When Cu8Ti15WO40 [P1] is calculated with DFT (r2SCAN), the ΔH_f is -2.6 eV per atom. We ran DFT (r2SCAN) on cubic SrRh2O4 [Fd-3m, no. 227] and found that its magnetic moment per atom is 0.0 μ_B/atom. When cubic GaMo4Se4S4 [F-43m, no. 216] is calculated with DFT (r2SCAN) (remark: the magnetic order is undecided), the magnetic moment per atom is 0.1 μ_B/atom. When monoclinic VFeAs2 [P21/m, no. 11] is calculated with DFT (r2SCAN), the ΔH_f is -0.3 eV per atom.